First-principles data

At the HSE06 level, BiZrCs2As (C2/m, no. 12) shows a computed bandgap energy of 0.92 eV.
According to HSE06, Al3O4F (P-1, no. 2) has a computed bandgap energy of 8.26 eV.